Calculated properties

Task: estimate the HSE06 hybrid DFT result for Ca₄ScGa₅O₁₃ (I4̄) (remark: doubtful: it includes the strain energy of another functional's geometry).
Answer: energy of mixing from Ca4Sc6O13 and Ca4Ga6O13 in the I-43m structure 0.505 meV/atom